First-principles data

r2SCAN+D3(BJ) run on Sr2H3I in #164, neutral vacancy on the H sublattice (V_H) (12-fold site), 24-atom cell finished: total magnetization of the cell = 1.001 Bohr magnetons, maximum spin magnetic moment on a single atom = 0.028 Bohr magnetons